Calculated properties

atomic H adsorbed on α-cristobalite SiO2(101) with 4.9 OCH3 per nm², coverage 0.61 per nm² by ωB97M-V//r²SCAN+rVV10 (remark: not checked against measurements; at best metastable, as a reacted form is lower in r2SCAN+rVV10) → adsorption energy (negative if bound) 0.06 eV, E_ads (vs. ½ H2) 2.41 eV